Q: What does DFT-PBE give for Pb2TiNbO6 (P4/mmm) (at 5 GPa)?
A: The lattice parameter a is 5.636 Å, the unit cell dimension c is 4.007 Å, the crystal density is 8.495 g/cm³, the ⟨dNN⟩ is 2.156 Å, the shortest center-to-vertex distance in the Pb coordination polyhedron is 2.818 Å and the longest Pb bond length in the first coordination shell is 2.826 Å.

Task: estimate the DFT-PBE result for PtRu2GaAl2 (Cmmm).
Answer: lattice parameter a 4.242 Å, b-axis lattice constant 12.68 Å, unit cell dimension c 3.108 Å, crystal density 10.35 g/cm³, ⟨dNN⟩ 2.590 Å and shortest center-to-vertex distance in the Ga coordination polyhedron 2.576 Å

Task: estimate the DFT-PBE result for ordered AlAs0.75Sb0.25 (R3m, #160) (pressurized to 8 GPa).
Answer: lattice parameter a 3.998 Å, unit cell dimension c 39.29 Å, crystal density 4.164 g/cm³, ⟨dNN⟩ 2.424 Å, shortest center-to-vertex distance in the As coordination polyhedron 2.399 Å and longest As bond length in the first coordination shell 2.428 Å

Q: What does DFT-PBE give for Sn2Cu3Pd3 (R3m, #160)?
A: The lattice parameter a is 4.440 Å, the unit cell dimension c is 21.95 Å, the crystal density is 9.937 g/cm³ and the ⟨dNN⟩ is 2.640 Å.

Q: What does DFT-PBEsol give for SnAl2O5 (Cmcm, #63) (biaxial ε∥ = +0.8%, (001) plane)?
A: The lattice parameter a is 3.682 Å, the b-axis lattice constant is 9.700 Å, the unit cell dimension c is 9.988 Å, the crystal density is 4.705 g/cm³, the ⟨dNN⟩ is 1.898 Å and the shortest center-to-vertex distance in the Sn coordination polyhedron is 1.977 Å.

Q: What does DFT-PBEsol give for Sn4GeSi7 (Pm, #6) (biaxial ε∥ = -2%, (001) plane)?
A: The lattice parameter a is 6.990 Å, the b-axis lattice constant is 4.043 Å, the unit cell dimension c is 10.10 Å, the crystal density is 4.328 g/cm³, the ⟨dNN⟩ is 2.407 Å and the shortest center-to-vertex distance in the Ge coordination polyhedron is 2.410 Å.

Q: What does DFT-PBEsol give for Pt3TiSi3Ge (Pm, #6) (-1% uniaxial deformation along [010])?
A: The lattice parameter a is 5.605 Å, the b-axis lattice constant is 3.533 Å, the unit cell dimension c is 6.194 Å, the crystal density is 10.69 g/cm³, the ⟨dNN⟩ is 2.447 Å and the shortest center-to-vertex distance in the Ti coordination polyhedron is 2.517 Å.

Task: estimate the PBE+D3(BJ) result for Sn3TiS5Se3 (P3m1, #156) (+2.4% uniaxial deformation along [1-100]).
Answer: lattice parameter a 3.718 Å, unit cell dimension c 23.29 Å, crystal density 4.841 g/cm³, shortest center-to-vertex distance in the Sn coordination polyhedron 2.575 Å, longest Sn bond length in the first coordination shell 2.701 Å and mean lateral strain ε_lat -0.611 %

Task: estimate the DFT (r2SCAN) result for ordered Zr0.5Ti1.5NbN3 (P4/mmm, #123).
Answer: lattice parameter a 3.096 Å, unit cell dimension c 13.05 Å, crystal density 6.700 g/cm³, ⟨dNN⟩ 2.120 Å, shortest center-to-vertex distance in the Nb coordination polyhedron 2.129 Å and longest Nb bond length in the first coordination shell 2.333 Å

Task: estimate the DFT-PBEsol result for Bh PtCo (pressurized to 8 GPa).
Answer: lattice parameter a 2.656 Å, unit cell dimension c 4.156 Å, crystal density 16.61 g/cm³, ⟨dNN⟩ 2.583 Å and avg. NN distance at the Co site (12 neighbors) 2.619 Å
In the lab, PtCo (P4/mmm) at ambient pressure shows a density of 15.5 g/cm³.

Q: What does DFT-PBEsol give for NiPtSi2 (Pmn21, #31)?
A: The lattice parameter a is 3.495 Å, the b-axis lattice constant is 5.339 Å, the unit cell dimension c is 5.755 Å, the crystal density is 9.585 g/cm³, the ⟨dNN⟩ is 2.343 Å and the shortest center-to-vertex distance in the Si coordination polyhedron is 2.340 Å.

Task: estimate the DFT-PBE result for ordered Ta0.5Nb0.5P (Cm, #8) (pressurized to 6 GPa).
Answer: lattice parameter a 11.76 Å, b-axis lattice constant 3.309 Å, unit cell dimension c 6.636 Å, crystal density 9.006 g/cm³, ⟨dNN⟩ 2.513 Å and shortest center-to-vertex distance in the Nb coordination polyhedron 2.510 Å

Task: estimate the DFT-PBEsol result for AlGaIn4As6 (P3m1, #156).
Answer: lattice parameter a 4.193 Å, unit cell dimension c 20.75 Å, crystal density 5.285 g/cm³ and ⟨dNN⟩ 2.553 Å

Task: estimate the DFT-PBE result for K4CrPtF12 (R-3m).
Answer: lattice parameter a 5.987 Å, unit cell dimension c 29.37 Å, crystal density 3.450 g/cm³, ⟨dNN⟩ 2.143 Å, shortest center-to-vertex distance in the F coordination polyhedron 1.843 Å and longest F bond length in the first coordination shell 1.963 Å

Task: estimate the DFT-PBEsol result for ordered GaAs0.75P0.25 (P-43m, #215).
Answer: lattice parameter a 5.604 Å, crystal density 5.043 g/cm³ and ⟨dNN⟩ 2.404 Å

Q: What does DFT-PBE give for AlGa2BAs4 (Pm, #6) (+1.5% uniaxial deformation along [100])?
A: The lattice parameter a is 5.650 Å, the b-axis lattice constant is 3.864 Å, the unit cell dimension c is 7.779 Å, the crystal density is 4.664 g/cm³, the ⟨dNN⟩ is 2.303 Å and the shortest center-to-vertex distance in the Al coordination polyhedron is 2.446 Å.